First-principles data

An O atom (bonded to 2 In and 1 Ga; to 2 In and 2 Ga without the defect; 2.08 Å from the defect) at an O vacancy holding one H (charge -1; as H on metal; the missing O was bonded to 2 In and 1 Ga; nearest metals In at 1.4 Å, In at 1.9 Å, Ga at 2.2 Å, In at 3.4 Å and In at 3.4 Å) in a-In-Ga-O (cation ratio In:Ga = 2:1) was studied in LAK on r2SCAN geometries (remark: such values missed their lab check; a learned potential made the glass; metals trap two of the electrons, and in HSE06 such forms are almost never as stable as charge +1), where its quadrupole coupling C_Q of ¹⁷O equals 4.25 MHz. Within DD-PBE0, O at an interstitial site in amorphous In-Ga-Zn oxide (In:Ga:Zn = 5:1:3 at. ratio) (site hosting a peroxo group at defect charge 0, one O neighboring Zn at 2.03 Å and In at 2.18 and 2.65 Å, its partner In at 2.10 and 2.16 Å, Fermi level at the bottom of the conduction band, with respect to 1/2 O2) (remark: a learned potential made the glass; not checked against measurements, and a related check on crystals missed; a single hole may be bound too weakly; one site in one model) is found to have a formation energy (charge -1) of 0.39 eV. Within r2SCAN, the Σ15 (5-12)[11-2] symmetric tilt grain boundary in rock-salt MgO is found to have a radius of the largest interstitial hole, to the nearest nucleus of 2.58 Å. Within B2GP-PLYP-D3(BJ)//ωB97X-D3(BJ), the reaction B(SiCl3)Cl2(g) + e⁻ → BCl2(g) + SiCl3⁺(g) + 2e⁻ (remark: not checked against measurements) is found to have a thermochemical threshold energy at 0 K of 11.54 eV. wurtzite AlN with 8.33% Mg and 8.33% Si on the cation sublattice ((0001) growth plane, +2% biaxial strain, disorder represented by a single quasi-random Al40Mg4Si4N48 supercell) was studied in PBEsol (remark: the same calculation in r2SCAN+rVV10 missed its lab check), where its electromechanical coupling kt² equals 13.6 %. Within binary-encounter-Bethe (BEB) theory on Hartree-Fock orbitals with an ωB97M-V threshold, gaseous YCp (name: (cyclopentadienyl)yttrium) (remark: not checked against measurements; Hartree-Fock's electronic state may differ from DFT's; a ground state's spin is unsure) is found to have a peak total electron-impact ionization cross section of 16.8 Å² and an electron energy at the peak of the ionization cross section of 59 eV. Within optB88-vdW//rev-vdW-DF2, the dissociation of adsorbed CH3CHCH into adsorbed CH3CCH and H on the Al/Co-terminated CoAl(110) surface (remark: the same calculation in rev-vdW-DF2 missed its lab check) is found to have an activation barrier from the adsorbed reactant of 0.58 eV. The reaction Si (adatom) + In (top layer) → Si (top layer) + In (adatom) (an adatom's exchange into the top layer) on clean InP(110) (1.47 nm² cell) was studied in r2SCAN+rVV10 (remark: not checked against measurements), where its activation barrier equals 0.49 eV and its reverse barrier equals 1.74 eV.